Computed values

## Cd5HgS3Se2Te [Cm], (001)-plane biaxial strain: -2.4%, cell clamped out of plane
PBEsol results
⟨σ∥⟩ (tension positive): -3.127 GPa

## C8H14O4 [P1], biaxial ε∥ = -1%, (010) plane
r2SCAN+D3(BJ) results
⟨σ∥⟩ (tension positive): -0.162 GPa

## ordered PuAs0.75P0.25 [Pm-3m], (001)-plane biaxial strain: +1.5%, cell clamped out of plane
r²SCAN results
⟨σ∥⟩ (tension positive): 2.825 GPa

## PbSeSnTe [P4/nmm], (001)-plane biaxial strain: +1.5%, cell clamped out of plane
rev-vdW-DF2 results
⟨σ∥⟩ (tension positive): 1.755 GPa

## Bi4CoP4Rh3 [P1], (100)-plane biaxial strain: -3%, cell clamped out of plane
r²SCAN results
⟨σ∥⟩ (tension positive): -10.22 GPa

## BCaNPd [P4/nmm], biaxial ε∥ = +2%, (110) plane
r²SCAN results
⟨σ∥⟩ (tension positive): 5.510 GPa

## ordered CdS0.2Se0.2Te0.6 [Cm], (001)-plane biaxial strain: +4.5%, cell clamped out of plane
PBEsol results
⟨σ∥⟩ (tension positive): 3.679 GPa

## KO3Ru [P21/c], biaxial ε∥ = +1%, (001) plane
r²SCAN results
⟨σ∥⟩ (tension positive): 0.543 GPa

## AlBCu4Ga2S8 [C2], (001)-plane biaxial strain: -1.5%, cell clamped out of plane
r²SCAN results
⟨σ∥⟩ (tension positive): -3.544 GPa

## inverse perovskite AlNTi3, biaxial ε∥ = +3%, (111) plane
PBEsol results
⟨σ∥⟩ (tension positive): 6.940 GPa

## manganese mononitride [I4/mmm], biaxial ε∥ = +2%, (001) plane
LDA results
⟨σ∥⟩ (tension positive): 10.06 GPa

## O12Sc6W [R-3], biaxial ε∥ = +2.4%, (0001) plane
PBEsol results
⟨σ∥⟩ (tension positive): 6.781 GPa

## CuTi3 [Pm-3m], (110)-plane biaxial strain: +1%, cell clamped out of plane
PBEsol results
remark: doubtful
⟨σ∥⟩ (tension positive): 2.571 GPa

## Cu2O2Sr [I41/amd], (110)-plane biaxial strain: +1.5%, cell clamped out of plane
PBEsol results
remark: doubtful
⟨σ∥⟩ (tension positive): 3.417 GPa

## NiO4Zn2 [Imma], (010)-plane biaxial strain: -2.25%, cell clamped out of plane
r²SCAN results
⟨σ∥⟩ (tension positive): -10.28 GPa

## Ag2AuCu5In6Sn2 [Fmm2], biaxial ε∥ = -1.2%, (010) plane
r²SCAN results
⟨σ∥⟩ (tension positive): -1.392 GPa